RPBE//rev-vdW-DF2 gives the HCO adsorbate on Ir(211) precovered with acetylacetonate (acac) at an areal density of 1.6 nm⁻² (1.82 nm² cell, acac: acetylacetonate) (remark: the same calculation in rev-vdW-DF2 missed its lab check on clean surfaces; the layer has a lower arrangement that the search missed; the search may have missed a lower arrangement of the layer) a ΔEf (vs. CH4(g), H2O(g), H2(g)) of 1.25 eV.
HISS predicts that C on Si's site near the interface of SiO2 on 4H-SiC(1-100) (0.3 Å into the amorphous SiO2 from interface 1, at a site bonded to 1 C + 3 O, Fermi level at the VBM of 4H-SiC, against graphite and Si) (remark: one site in one model; not checked against measurements) has an E_form(q = +2) of 6.00 eV, an E_form(q = +1) of 5.59 eV and an E_form(q = 0) of 5.35 eV.
r2SCAN meta-GGA predicts that H interstitial close to the Si(111)/Si3N4 interface (in a-Si3N4, 0.8 Å from interface 2, bonded to 1 N when q = +1 and to 1 Si when q = -1, EF − E_VBM(Si) = 0, H2 molecular reference) (remark: one site in one model; not checked against measurements) has an E_form(q = +1) of 0.21 eV and an E_form(q = -1) of 0.99 eV.
rev-vdW-DF2 gives TiBr(ads) on Al3Ti(110) (Al-term., 5.7 Al(CH3)/nm² preadsorbed) (surface cell area 1.4 nm²) (remark: this method missed its lab check on clean surfaces; the layer rearranges into a lower form than its reference; the search may have missed a lower arrangement of the layer) a formation energy relative to Ti(s), HBr(g) and H2(g) of -2.30 eV.
r2SCAN+rVV10//rev-vdW-DF2 predicts that AlH3I adsorbed on Al/Cu-terminated θ-CuAl2(101) (remark: the same calculation in rev-vdW-DF2 missed its lab check) has a formation energy relative to Al(s), HI(g) and H2(g) of -1.88 eV.
HISS predicts that interstitial molecular O2 in amorphous In-Ga-Zn-O with In:Ga:Zn of 4:2:3 (at a site beside a void where it rests at charge 0 as a triplet O2 molecule, with O bonded to Zn at 2.32 Å, Zn at 2.37 Å, and O bonded to Zn at 2.23 Å, Fermi level at the conduction band minimum, against O2 gas) (remark: a learned potential made the glass; not checked against measurements, and a related check on crystals missed; without dispersion; one site in one model; includes a lasting rearrangement of the glass) has an E_form, charge state -1 of 0.20 eV.
HSE06 hybrid DFT gives V_O near the a-SiO2/β-Ga2O3(-201) interface (1.7 Å into the β-Ga2O3 from interface 1, at a site bonded to 3 Ga, Fermi level at the VBM of β-Ga2O3, against O2 molecules) (remark: one site in one model; a nearby site is lower; a lower state of another sort isn't counted; not converged with the cell's size; not checked against measurements) an E_form(q = +2) of -2.02 eV.
HSE06 hybrid DFT predicts that oxygen vacancy (V_O) in amorphous indium aluminum zinc oxide with In:Al:Zn = 3:1:2 (site-averaged, EF at the CBM, relative to ½O2) (remark: a learned potential made the glass; not checked against measurements) has an E_form, charge state +2 of 2.99 eV.
HISS predicts that interstitial-type O defect near the boundary of non-crystalline ZrO2 on non-crystalline Al2O3 (depth 5.3 Å in amorphous ZrO2 measured from interface 1, 3 Zr bonds in the +2 charge state, 3 Zr bonds in the -2 charge state, EF at VBM(a-ZrO2), chemical potential from isolated O2) (remark: one site in one model; the defect moves or rebonds away from this site; not converged with the cell's size; its depth differs with its charge; not checked against measurements) has an E_form(q = +2) of -2.03 eV.
optB88-vdW//rev-vdW-DF2 gives ZrCpCl adsorbed on Al-terminated D023-ZrAl3(110) (remark: the same calculation in rev-vdW-DF2 missed its lab check) a reaction energy to form it from solid zirconium and gaseous CH4, HCl and H2 of 1.61 eV.
rev-vdW-DF2 predicts that SiClOCH3* on Si-terminated ZrSi2(021) (c < a < b) (remark: this method missed its lab check) has an E_f vs. CH4(g), H2O(g), SiH4(g), HCl(g) and H2(g) of -1.47 eV.
HSE06 hybrid DFT gives an As-vacancy defect close to the Al2O3-on-InAs(001) interface (InAs termination: In) (5.1 Å into the InAs from interface 1, the upper cation-terminated (001) face of InAs against Al2O3, at a site bonded to 4 In, Fermi level at the VBM of InAs, against grey As) (remark: one site in one model; the defect moves or rebonds away from this site; not checked against measurements) an E_form(q = -3) of 5.71 eV.